Computed values

Crystal & Symmetry & Case & Method & Remark & Result \\
\hline
ScHf$_5$C$_6$ & C2/m & - & PBEsol & - & cell volume per atom 12.2 Å³ per atom \\
ScPd$_4$ZnInGa & Immm & - & optB88-vdW & doubtful: it includes the strain energy of another functional's geometry & energy of mixing ΔE$_{mix}$ (reference states: ScPd$_4$ZnGa$_2$ and ScPd$_4$ZnIn$_2$, both in space group Immm) 4.906 meV atom⁻¹ \\
(001) NpS surface & Fm-3m & film thickness 8.1 Å & r2SCAN & - & magnetic moment 2.09 μ_B/atom \\
PdAu & C2/m & neutral hydrogen interstitial ($\mathrm{H_{i}}$), 36 atoms per supercell & vdW-DF3-opt1 & doubtful: the average over energy may be far from the value at the Fermi level itself, and can even change the other way & near-Fermi-level density of states (DOS, window half-width ≈ 0.4 eV) 0.856 states/eV per atom \\
Sc$_6$Si$_2$Te$_3$Se & P-1 & neutral missing tellurium atom ($\mathrm{v_{Te}}$) (site 2 of 2), 36 atoms per supercell & PBEsol & - & near-Fermi-level density of states (DOS, window half-width ≈ 0.4 eV) 0.437 states/eV per atom \\
BaSc$_2$HfO$_6$ & Pmc2$_1$ & neutral missing scandium atom ($\mathrm{v_{Sc}}$), 40 atoms per supercell & rMS-RPBEl & - & total magnetization of the cell 3 μ_B; maximum local spin moment 0.662 μ_B \\
Au$_2$ZnAt$_4$ & P-42m & - & AK13 & - & theoretical maximum bandgap in the neighbourhood of the Fermi energy 1.172 eV; theoretical HOMO-LUMO gap 1.172 eV \\
(001) Mg$_5$YAg$_6$ surface & P2/m & film thickness 21.3 Å & optB86b-vdW & - & E$_{vac}$ − E$_F$ 4.20 eV \\
(010) CdHgZn$_2$Te$_4$ surface & Cm & film thickness 6.6 Å & PBEsol+D3(BJ) & doubtful: it includes the strain energy of another functional's geometry & E$_{surf}$ 0.48 J/m2 \\
Sr$_2$Ca$_2$SO$_3$ & Imm2 & - & vdW-DF-C09 & - & ΔH$_f$ -2.84 eV atom⁻¹ \\
Y$_2$Pt$_{10}$AlGa$_3$ & Amm2 & - & SOGGA11 & - & near-Fermi-level density of states (DOS, window half-width ≈ 0.4 eV) 0.245 states/eV per atom \\
(11-20) Mn$_2$AuC surface & R-3m & film thickness 4.3 Å & WC & - & near-Fermi-level density of states (DOS, window half-width ≈ 0.2 eV) 0.679 states/eV per atom; spin polarization P close to the Fermi level -6.33 %; maximum local spin moment 3.101 μ_B \\
ErCoGa$_5$ & P4/mmm & - & r2SCAN & - & near-Fermi-level density of states (DOS, window half-width ≈ 0.4 eV) 0.651 states/eV per atom; spin polarization P close to the Fermi level -57.20 %; maximum local spin moment 2.828 μ_B \\
LaCu$_4$Al$_8$ & C2/m & - & r2SCAN & - & a-axis lattice constant 10.25 angstrom; b 8.841 angstrom; unit-cell parameter c 5.131 angstrom \\
PbMn2Br6 & C2/m & sheet, 2 layers & TASK & doubtful & hole conductivity effective mass (directional harmonic mean) 0.972 m₀ \\
Mo$_4$Pd$_5$Pt$_3$ & C2 & - & EAM (force field) & - & transverse elastic wave velocity in the polycrystal 1.499 km/s; Debye temperature from elastic constants 202.9 K \\
Sr2GeO4 & Fddd & Ga substituting for Ge, 1 in 4 & r2SCAN+rVV10 & - & total magnetization of the cell 1 μ_B; maximum local spin moment 0.189 μ_B \\
V3N2 & R-3c & - & PET-OMAD-S (machine-learned potential) & - & cell volume per atom 9.5 Å³ per atom \\
(110) La$_3$Pt$_3$P$_2$ surface & Cmcm & film thickness 7.8 Å & rev-vdW-DF2 & - & near-Fermi-level density of states (DOS, window half-width ≈ 0.2 eV) 0.635 states/eV per atom \\
AuAsTe & Pca2$_1$ & - & r2SCAN+rVV10 & - & cell volume per atom 25.7 Å³ per atom \\
Mg4Zn3 & R-3 & - & r2SCAN & - & near-Fermi-level density of states (DOS, window half-width ≈ 0.4 eV) 0.294 states/eV per atom \\
(010) K$_2$AuAgO$_4$ surface & Amm2 & film thickness 8.6 Å & LDA & - & ionization energy 3.94 eV \\
Ba2PdAu3Zn4 & P-4m2 & - & HSE06 & - & near-Fermi-level density of states (DOS, window half-width ≈ 0.4 eV) 0.388 states/eV per atom \\
HfZrS$_3$Se & C2/m & - & MACE-MPA-0+D3(BJ) (machine-learned potential) & - & G$_H$ 25.07 GPa; isotropic Young's modulus in the Voigt–Reuss–Hill (VRH) scheme 63.46 GPa; ν$_H$ 0.266 \\
(110) Hf$_2$Zr$_2$N$_3$ surface & C2/m & film thickness 9.2 Å & HSE12s+SOC & - & E$_{vac}$ − E$_F$ 3.41 eV \\
open-framework Si (Si24) & Cmcm & silver at a substitutional site ($\mathrm{Ag_{Si}}$) (site 1 of 3), with 2.78% silver & r2SCAN & - & a-axis lattice constant 3.803 angstrom; b 10.76 angstrom; unit-cell parameter c 12.77 angstrom; average distance from the impurity site to the 4 nearest atoms 2.488 angstrom; relative change in volume per atom 0.469 % \\
TaW$_3$S$_7$Te & P3m1 & - & rev-vdW-DF2 & - & near-Fermi-level density of states (DOS, window half-width ≈ 0.4 eV) 0.217 states/eV per atom \\
Y$_5$Ge$_3$ & P6$_3$/mcm & cadmium substitutional on germanium ($\mathrm{Cd_{Ge}}$), 1 of 12 replaced & LDA & doubtful: it includes the strain energy of another functional's geometry & energy of substitution 2.17 eV \\
TaRu$_2$In & P4/mmm & cadmium substitutional on indium ($\mathrm{Cd_{In}}$), 1 of 8 replaced & r2SCAN & - & energy of substitution 0.19 eV \\
YbCuAl2 & C2/m & Sc substituting for Yb (20-fold site), 1 in 9 & PBEsol & doubtful: two programs disagree under PBEsol & near-Fermi-level density of states (DOS, window half-width ≈ 0.4 eV) 2.303 states/eV per atom \\
ZnAl2O4 spinel & Fd-3m & As substituting for Zn, 1 in 4 & TASK & - & total magnetization of the cell 0.995 μ_B; maximum local spin moment 0.446 μ_B \\
Zr$_2$Ti$_3$NbN$_6$ & Pm & neutral zirconium on the titanium site ($\mathrm{Zr_{Ti}}$) (site 1 of 3), 24 atoms per supercell & OFR2 & - & near-Fermi-level density of states (DOS, window half-width ≈ 0.4 eV) 0.373 states/eV per atom \\